Simulation summary

Y3BeCrS7 (space group P63) / DFT (r2SCAN) / mean spins with what they induce (Cr) 2.86 μB
Mn3 O7 Zn1 (space group R-3) / r2SCAN+U / mean spins with what they induce (Mn) 3 μB
Li1 Pa1 S4 V1 (space group Imma) / DFT (r2SCAN) / mean spins with what they induce (V) 3 μB
Ag2ScF6 (space group Pnnm) / DFT (r2SCAN) / mean spins with what they induce (Ag) 0.50 μB
N1 Ni1 O5 P1 (space group Pmn21) / r2SCAN+U+rVV10 / mean spins with what they induce (Ni) 2 μB
HfCr2Ga4 (space group I4/mmm) / DFT (r2SCAN) / mean spins with what they induce (Cr) 2.73 μB
Al17 Cr12 (space group I-43m) / DFT (r2SCAN) (remark: With all its spins parallel, the crystal lies 166 meV per spin above this order in r2SCAN, which is far less than in the model. So its spins don't follow the model, and none of these values can be relied on) / mean spins with what they induce (Cr) 2.79 μB
Ga1 Mo1 Pt6 (space group P4/mmm) / DFT (r2SCAN) / mean spins with what they induce (Mo) 1.2 μB